Calculated properties

hexagonal Mn6ZrGe6 [P6/mmm], 120° spin structure
functional: HISS
theoretical band gap: 0.0 eV

Pb4ZnTe5 [C2/m]
functional: r2SCAN meta-GGA
enthalpy of formation: -0.4 eV per atom

monoclinic CaSrRb2AsP [Pm], +3% strain applied along the [100] axis
functional: SevenNet-0+D3(BJ) (machine-learned potential)
strain-induced change in total energy: 1.412 meV atom⁻¹
applied uniaxial stress (σ > 0 for tension): 0.427 GPa

Pd5Au [C2/m]
functional: HSE06 hybrid DFT
theoretical band gap: 0.0 eV

trigonal PtSn2S3Se3 [P3m1], under 4.5 GPa pressure
functional: HSE06+D3
theoretical minimum direct energy gap: 1.882 eV

InAl5PSb5 [P3m1]
functional: PBEsol0
theoretical band gap: 1.1 eV

In4BiS3 [I4/mmm], at 1.5 GPa
functional: r2SCAN meta-GGA
volumetric change: -2.409 %

orthorhombic Ag3RhLa4 [Pmm2]
functional: HSEsol
DOS within ~0.2 eV of EF: 0.629 states/eV per atom

Pt4NiAg [P4/mmm], spins alternating (100) planes
functional: r2SCAN meta-GGA
net magnetic moment μ: 0.0 μ_B/atom

rhombohedral NiFeF6 [R-3]
functional: SevenNet-l3i5 (machine-learned potential)
remark: without LO-TO splitting
ω_max(Γ): 433 1/cm

orthorhombic ZnBa2AsSb [Cmc2_1], at the lattice parameters of Sr2ZnAsSb
functional: N12-SX
theoretical minimum direct energy gap: 1.063 eV

orthorhombic GaSbO4 [Pnc2]
functional: mBEEF
enthalpy of formation: -1.8 eV per atom

W2Si3Ge [Amm2], -1.2% uniaxial strain along [100]
functional: PET-OMAD-S (machine-learned potential)
atomic volume: 14 Å³/atom

Cd3GeS3Te [Amm2]
functional: OFR2
strong-absorption edge at α = 10 × 10⁴ cm⁻¹: 2.067 eV
589 nm reflectivity: 32.88 %
refractive index at 589 nm: 3.612
imaginary part of the refractive index at 589 nm: 0.503
refractive index at 193 nm: 1.747
imaginary part of the refractive index at 193 nm: 1.964

rhombohedral ZnCu2Ni2 [R-3m]
functional: optB88-vdW
net magnetic moment μ: 0.2 μ_B/atom

rhombohedral Al6NAs5 [R3]
functional: GFN1-xTB (tight binding)
remark: without LO-TO splitting
ω_max(Γ): 449 1/cm

Pt2NiAl3 [P-4m2], at 8 GPa
functional: WC
atomic volume: 16 Å³/atom

monoclinic Al4GaInN2P4 [Cm]
functional: PET-OMAD-S (machine-learned potential)
atomic volume: 17 Å³/atom

rhombohedral PbVO2 [R-3m], parallel spins
functional: HSE06 hybrid DFT
DOS within ~0.4 eV of EF: 0.320 states/eV per atom
spin polarization near EF: 77.10 %
maximum site-projected spin moment: 1.524 μ_B

monoclinic ZrGeO4 [P2_1/c]
functional: DFT (PBEsol)
electron effective mass m*: 0.53 m0

tetragonal GaAlAu10Ca2 [P-4m2]
functional: DFT (PBEsol)
enthalpy of formation: -0.5 eV per atom

orthorhombic FeV5 [Cmmm]
functional: BLYP
theoretical band gap: 0.0 eV

orthorhombic Ni2CoWSi5 [Imm2]
functional: SCAN
remark: doubtful: it includes the strain energy of another functional's geometry
enthalpy of formation: -0.2 eV per atom

PbSi6CGe6 [Cm]
functional: HSE06 hybrid DFT
remark: doubtful: it includes the strain energy of another functional's geometry
enthalpy of formation: 0.2 eV per atom